the first transition state in the aqueous cleavage of the Si-O bond of Si(OSiH3)(OH)2-OSiH3 (a cluster model of SiO2) by HO2⁻ (keeping its O-O bond), 3 further explicit waters, etchant at 1 mol/L, associative path; at this point: Si-O forms | ωB97M-V/SMD//B3LYP-D4 | Wiberg index of the scissile Si–O bond to the leaving group: 0.68 | partial charge on the central Si from IAO population analysis: 1.88 e | charge of the departing O atom in the intrinsic atomic orbital basis: -1.02 e | Si-O Wiberg bond order (forming bond): 0.20
first transition state in the aqueous cleavage of the Si-O bond of SiF2-O in the ring SiF2O(SiH2O)2 (a cluster model of strained SiO2) by acid hydrolysis with H3O⁺, 3 further explicit waters, etchant at 1 mol/L, associative path; at this point: Si-O forms | ωB97M-V/SMD//B3LYP-D4 | Wiberg index of the scissile Si–O bond to the leaving group: 0.73 | partial charge on the central Si from IAO population analysis: 2.00 e | charge of the departing O atom in the intrinsic atomic orbital basis: -1.01 e | Si-O Wiberg bond order (forming bond): 0.23
first intermediate in the aqueous cleavage of the Si-O bond of Si(C2H5)(OH)2-OSiH3 (a cluster model of a low-k film or a silane's monolayer) by HF with H3O⁺, 3 further explicit waters, etchant at 1 mol/L, its parts already together, associative path; at this point: adduct | ωB97M-V/SMD//B3LYP-D4 | Wiberg index of the scissile Si–O bond to the leaving group: 0.71 | partial charge on the central Si from IAO population analysis: 1.82 e | charge of the departing O atom in the intrinsic atomic orbital basis: -1.01 e | Wiberg bond order of the new Si–F bond: 0.51
second TS of F⁻-induced Si–O bond scission in aqueous Si(OH)₃-OSi(OSiH₃)₃ (a molecular model of SiO₂), 3 further explicit waters, etchant at 1 mol/L, associative path; at this point: Si-O breaks | ωB97M-V/SMD//B3LYP-D4 | Wiberg index of the scissile Si–O bond to the leaving group: 0.23 | partial charge on the central Si from IAO population analysis: 1.94 e | charge of the departing O atom in the intrinsic atomic orbital basis: -1.03 e
second intermediate in the aqueous cleavage of the Si-O bond of Si(OH)3-OAl(OH)2(H2O) (a cluster model of a silicate of Al) by H3PO4, 3 further explicit waters, etchant at 1 mol/L, associative path; at this point: adduct | ωB97M-V/SMD//B3LYP-D4 | Wiberg index of the scissile Si–O bond to the leaving group: 0.45 | partial charge on the central Si from IAO population analysis: 1.90 e | charge of the departing O atom in the intrinsic atomic orbital basis: -0.85 e
the third transition state in the aqueous cleavage of the Si-O bond of SiF2-O in the ring SiF2O(SiH2O)2 (a cluster model of strained SiO2) by HF with H3O⁺, 3 further explicit waters, etchant at 1 mol/L, its parts already together, associative path; at this point: Si-O breaks | ωB97M-V/SMD//B3LYP-D4 | Wiberg index of the scissile Si–O bond to the leaving group: 0.27 | partial charge on the central Si from IAO population analysis: 2.06 e | charge of the departing O atom in the intrinsic atomic orbital basis: -0.86 e
the first transition state in the aqueous cleavage of the Si-O bond of Si(OH)-O at a bridgehead of the cage Si(OSiH2O)3SiH (a cluster model of SiO2) by HF2⁻, 3 further explicit waters, etchant at 1 mol/L, associative path; at this point: Si-F forms | ωB97M-V/SMD//B3LYP-D4 | Wiberg index of the scissile Si–O bond to the leaving group: 0.67 | partial charge on the central Si from IAO population analysis: 1.89 e | charge of the departing O atom in the intrinsic atomic orbital basis: -1.01 e | Si-F Wiberg bond order (forming bond): 0.24
first intermediate in the aqueous cleavage of the Si-O bond of Si(OH)2-O in the ring Si(OH)2O(SiH2O)4 (a cluster model of SiO2) by water, 3 further explicit waters, in pure water, associative path; at this point: adduct | ωB97M-V/SMD//B3LYP-D4 | Wiberg index of the scissile Si–O bond to the leaving group: 0.58 | partial charge on the central Si from IAO population analysis: 1.88 e | charge of the departing O atom in the intrinsic atomic orbital basis: -1.03 e
second transition state in the aqueous cleavage of the Si-O bond of SiF-O at a corner of the cage Si4O6, whose other corners bear H (a cluster model of SiO2) by OH⁻, 3 further explicit waters, etchant at 1 mol/L, associative path; at this point: Si-O breaks | ωB97M-V/SMD//B3LYP-D4 | Wiberg index of the scissile Si–O bond to the leaving group: 0.26 | partial charge on the central Si from IAO population analysis: 1.93 e | charge of the departing O atom in the intrinsic atomic orbital basis: -1.02 e
the intermediate in the aqueous cleavage of the Si-O bond of Si-OH at a corner of the cube Si8O12, whose other corners bear H (a cluster model of SiO2) by HF, 3 further explicit waters, etchant at 1 mol/L, associative path; at this point: adduct | ωB97M-V/SMD//B3LYP-D4 | Wiberg index of the scissile Si–O bond to the leaving group: 0.48 | partial charge on the central Si from IAO population analysis: 1.90 e | charge of the departing O atom in the intrinsic atomic orbital basis: -0.72 e | Wiberg bond order of the new Si–F bond: 0.39
second intermediate in the aqueous cleavage of the Si-O bond of Si(OSiH3)(OH)F-OSiH3 (a cluster model of SiO2) by water (helped by H3PO4), 3 further explicit waters, etchant at 1 mol/L, associative path; at this point: adduct | ωB97M-V/SMD//B3LYP-D4 | Wiberg index of the scissile Si–O bond to the leaving group: 0.50 | partial charge on the central Si from IAO population analysis: 1.91 e | charge of the departing O atom in the intrinsic atomic orbital basis: -0.99 e
intermediate in the aqueous cleavage of the Si-O bond of Si(CH3)3-OSiH3 (a cluster model of a low-k organosilicate) by NH2O⁻, 3 further explicit waters, etchant at 1 mol/L, associative path; at this point: adduct | ωB97M-V/SMD//B3LYP-D4 | Wiberg index of the scissile Si–O bond to the leaving group: 0.48 | partial charge on the central Si from IAO population analysis: 1.51 e | charge of the departing O atom in the intrinsic atomic orbital basis: -1.05 e
TS1 structure for attack of H₃PO₄ on Si(OSiH₃)(OH)₂-OSiH₃ (a molecular model of SiO₂) leading to Si–O cleavage in water, 3 further explicit waters, etchant at 1 mol/L, associative path; at this point: Si-O forms and H transfer | ωB97M-V/SMD//B3LYP-D4 | Wiberg index of the scissile Si–O bond to the leaving group: 0.71 | partial charge on the central Si from IAO population analysis: 1.91 e | charge of the departing O atom in the intrinsic atomic orbital basis: -1.01 e | Si-O Wiberg bond order (forming bond): 0.21
second intermediate in the aqueous cleavage of the Si-O bond of Si(OH)3-OH by HF, 3 further explicit waters, etchant at 1 mol/L, associative path; at this point: adduct | ωB97M-V/SMD//B3LYP-D4 | Wiberg index of the scissile Si–O bond to the leaving group: 0.41 | partial charge on the central Si from IAO population analysis: 1.93 e | charge of the departing O atom in the intrinsic atomic orbital basis: -0.72 e | Wiberg bond order of the new Si–F bond: 0.51
the first transition state in the aqueous cleavage of the Si-O bond of Si(OH)2-O in the ring Si(OH)2O(SiH2O)2 (a cluster model of strained SiO2) by H3PO4, 3 further explicit waters, etchant at 1 mol/L, associative path; at this point: Si-O forms | ωB97M-V/SMD//B3LYP-D4 | Wiberg index of the scissile Si–O bond to the leaving group: 0.66 | partial charge on the central Si from IAO population analysis: 1.90 e | charge of the departing O atom in the intrinsic atomic orbital basis: -1.02 e | Si-O Wiberg bond order (forming bond): 0.20
first reaction intermediate formed when the HF₂⁻ ion cleaves the Si-O bond of Si(OH)₂F-OSi(OH)₃ (a model cluster for SiO₂) in aqueous solution, 3 further explicit waters, etchant at 1 mol/L, associative path; at this point: adduct | ωB97M-V/SMD//B3LYP-D4 | Wiberg index of the scissile Si–O bond to the leaving group: 0.66 | partial charge on the central Si from IAO population analysis: 1.95 e | charge of the departing O atom in the intrinsic atomic orbital basis: -1.03 e